interstitial O near the interface of amorphous Al2O3 on amorphous In3GaZn2O8, 0.3 Å into the amorphous Al2O3 from interface 1, bonded to 3 Al at charge 0, bonded to 3 Al + 1 In at charge -2 by HSE06 (remark: one site in one model; one charge is only metastable; the defect moves or rebonds away from this site; its depth differs with its charge; this method missed its lab check) => (0/-1) charge transition level above the a-In3GaZn2O8 VBM 2.36 eV, depth of the (0/-1) defect level below the conduction band edge of amorphous In3GaZn2O8 -0.09 eV, (0/-1) charge transition level above the a-Al2O3 VBM 2.20 eV, depth of the (0/-1) defect level below the conduction band edge of amorphous Al2O3 3.24 eV